Computed values

triclinic CoCu<sub>4</sub>Pt<sub>2</sub> (P1) by optB88-vdW (remark: doubtful: it includes the strain energy of another functional's geometry) → Pt<sub>3</sub>Cu<sub>4</sub>–Co<sub>3</sub>Cu<sub>4</sub> mixing energy (R3 endmembers as reference) -13.29 meV per atom